Simulation summary

ZrTiNbN₃ (space group P312) by PET-OMat-S (machine-learned potential) => bulk modulus B 248 GPa